DFT results

| compound | symmetry | system | functional | remark | ²⁹Si a_iso [MHz] | anisotropic ²⁹Si hyperfine constant b (A∥ = a + 2b) [MHz] |
|---|---|---|---|---|---|---|
| 4H-SiC | P63mc, no. 186 | (C_Si + B_Si) complex, 4H polytype, charge 0, spin 1/2, on the quasi-cubic site of Si and the quasi-cubic site of Si, about C1 symmetry, nucleus: Si with 4 C at 1.88 to 1.92 Å, 4.31 Å from the atom with the most spin | PBEsol on HSE06 geometries | the isotropic part lacks core polarization | -16.0 | -2.62 |
| quartz (SiO2) | P3221, no. 154 | (Ga_Si + Al_Si) complex, charge -1, spin 1/2, about C1 symmetry, nucleus: Si with 4 O at 1.58 to 1.62 Å, 3.91 Å from the atom with the most spin | DFT-HSE06 | the isotropic part lacks core polarization | 1.16 | -0.32 |
| diamond cubic Si | - | (Cu_i + Ge_Si) complex, charge 0, spin 1/2, about C2v symmetry, nucleus: Si with 4 Si at 2.36 to 2.39 Å and 1 Cu at 2.71 Å, 2.71 Å from the atom with the most spin | PBEsol on HSE06 geometries | probably depends on the cell's size; the isotropic part lacks core polarization | -24.4 | -0.09 |
| β-Si3N4 | - | (Si_N + Hf_Si) complex, charge 0, spin 1/2, on the N site with 3 Si at a mean 1.74 Å, about C1 symmetry, nucleus: Si with 3 N at 1.74 to 1.76 Å and 1 Si at 2.35 Å, 2.35 Å from the atom with the most spin | PBEsol on HSE06 geometries | the isotropic part lacks core polarization | 13.8 | 1.34 |
| sinoite (Si2N2O) | - | (P_Si + F_O) complex, charge +1, spin 1/2, about C1 symmetry, nucleus: Si with 1 O at 1.61 Å and 3 N at 1.71 to 1.76 Å, 3.07 Å from the atom with the most spin | PBEsol on HSE06 geometries | the isotropic part lacks core polarization | -12.2 | -1.27 |
| hafnon (HfSiO4) | - | Sc_Hf, charge +1, spin 1, about C1 symmetry, nucleus: Si with 4 O at 1.60 to 1.67 Å, 3.28 Å from the atom with the most spin | DFT-HSE06 | a lower, rearranged state exists; the isotropic part lacks core polarization | 12.7 | -0.37 |
| hexagonal GeO2 | - | (Si_Ge + Al_Ge) complex, charge 0, spin 1/2, about C1 symmetry, nucleus: Si with 4 O at 1.60 to 1.63 Å, part of the defect, 3.48 Å from the atom with the most spin | PBEsol on HSE06 geometries | HSE06, which gave the structure, may spread the hole too far; the isotropic part lacks core polarization | 3.64 | -0.31 |
| monoclinic HfO2 | P21/c | Si on Hf's site next to W on Hf's site, charge -1, spin 1/2, about C1 symmetry, nucleus: Si with 3 O at 1.67 to 1.70 Å, part of the defect, 4.2 Å from the atom with the most spin | r2SCAN on HSE06 geometries | may be spin-contaminated; the isotropic part lacks core polarization | 1729 | 58.4 |